DFT results

At the detailed balance with unit sticking on r2SCAN+rVV10//rev-vdW-DF2 level, CH₃CH₂CH₃* on W(110) (remark: the same calculation in rev-vdW-DF2 missed its lab check on binding energies) shows a log10(k_des/s⁻¹) at 200 °C of 10.5, a log10(k_des/s⁻¹) at 300 °C of 11.3 and a log10(k_des/s⁻¹) at 400 °C of 11.8.
At the r2SCAN+rVV10//rev-vdW-DF2 level, CH₃CH₂C* on Co/Si-terminated CoSi(100) (remark: the same calculation in rev-vdW-DF2 missed its lab check; the slab's lower magnetic state isn't used) shows a formation energy ΔEf with respect to gaseous CH₄ and H₂ of 2.35 eV.